Formula & Space group & Functional & Root-mean-square displacement of Ge along one axis at 298 K by r2SCAN [Å] \\
\hline
Ni5Ge3 & C2/c & r2SCAN, harmonic & 0.083 \\